First-principles data

Q: What does HSE06 hybrid DFT give for LuWN3 [#15]?
A: The calculated VBM–CBM gap is 3.14 eV.

Task: estimate the r2SCAN meta-GGA result for the Ta4VSi3(301) surface [#140].
Answer: specific surface energy 2.75 J m⁻²

Q: What does r2SCANh give for Cd7PbSi8As4P12 [#1]?
A: The E_f is -0.22 eV atom⁻¹.

Q: What does r2SCAN meta-GGA give for Sr2Bi2S5 [Pnma]?
A: The K_0 is 47 GPa.

Task: estimate the RPBE result for the Rh3Bi2S2(001) surface [#12].
Answer: adsorption energy of atomic hydrogen at the GGA-RPBE level 0.42 eV, adsorption energy of CO calculated with the RPBE functional -0.67 eV and H adsorption energy minus CO adsorption energy (RPBE) 1.09 eV

Q: What does r2SCAN meta-GGA give for the (111) surface of CaB4 [P4/mbm]?
A: The specific surface energy is 1.94 J m⁻².

Task: estimate the r2SCAN meta-GGA result for PuAl4 [Imma].
Answer: mean atomic volume 18.8 Å^3/atom

Task: estimate the r2SCAN+rVV10 result for LiAlGeSe4 [#82].
Answer: calculated VBM–CBM gap 2.14 eV

Task: estimate the r2SCANh result for YBi2TaO7 [Imma].
Answer: calculated VBM–CBM gap 3.32 eV

Task: estimate the r2SCAN meta-GGA result for Tb3Cu20Sb11 [F-43m].
Answer: K_0 90 GPa

Task: estimate the r2SCAN+U result for ordered YW0.0625Mo0.9375O3 [#2].
Answer: E_f -2.95 eV atom⁻¹

Q: What does r2SCAN meta-GGA give for Zr12Nb4C16N [#160] (no spin)?
A: The theoretical density is 6.78 g/cm3, the crystal binding energy relative to isolated atoms is 7.45 eV atom⁻¹ and the density of states at the Fermi level is 0.203 per eV per atom.

Q: What does HSE06 hybrid DFT give for trimagnesium diantimonide [#164]?
A: The calculated VBM–CBM gap is 0.62 eV.
In the lab, it shows a band gap of 0.82 eV (hexagonal).

Q: What does r2SCAN meta-GGA give for the (110) surface of NiPtSi2 [Pmc21]?
A: The E_ads of H2O (r2SCAN) is -0.65 eV, the E_ads of NH3 (r2SCAN) is -1.27 eV and the r²SCAN relative adsorption energy ΔΔE_ads(H2O − NH3) is 0.617 eV.

Q: What does r2SCAN meta-GGA give for a neutral Ga vacancy in V4GaAlN2 [P-6m2] (Ga-rich)?
A: The energy of formation is 1.87 eV.

Q: What does r2SCAN meta-GGA give for an isolated Ag solute atom in YZr4N6 [#63]?
A: The solution enthalpy ΔH_sol of silver is 1.86 eV, the enthalpy of solution of Ag at saturation is 1.86 eV and the volume change per Ag solute atom is 2.4 Å^3.

Q: What does r2SCAN meta-GGA give for V4C [I41/amd]?
A: The theoretical density is 6.08 g/cm3, the formation energy ΔE_cp relative to the most competing phases is 95 meV atom⁻¹, the crystal binding energy relative to isolated atoms is 5.51 eV atom⁻¹ and the density of states at the Fermi level is 0.51 per eV per atom.

Task: estimate the r2SCAN meta-GGA result for the Sc2Ni6Ge(100) surface [#12] (no spin).
Answer: specific surface energy 2.01 J m⁻²

Task: estimate the r2SCANh result for Mg16Ti7SiO32 [#5].
Answer: E_f -3.16 eV atom⁻¹

Q: What does r2SCAN+U give for AgCrF4 [P21/c] (remark: the magnetic order is undecided)?
A: The net magnetization is 0.50 μ_B/atom.

Q: What does r2SCAN+rVV10 give for La4Ir2I [#166]?
A: The mean atomic volume is 32.8 Å^3/atom.

Q: What does r2SCAN meta-GGA give for perovskite lanthanum titanium trioxide [#62]?
A: The shear elastic modulus is 73 GPa and the E-modulus is 191 GPa.

Task: estimate the r2SCAN meta-GGA result for Ta3Ir4Al [P4/mmm].
Answer: theoretical density 18.25 g/cm3, formation energy ΔE_cp relative to the most competing phases 6 meV atom⁻¹, crystal binding energy relative to isolated atoms 7.77 eV atom⁻¹ and density of states at the Fermi level 0.57 per eV per atom

Task: estimate the r2SCAN+rVV10 result for cubic perovskite CaNbO3 [Pm-3m].
Answer: theoretical density 4.74 g/cm3, crystal binding energy relative to isolated atoms 6.53 eV atom⁻¹ and density of states at the Fermi level 0.235 per eV per atom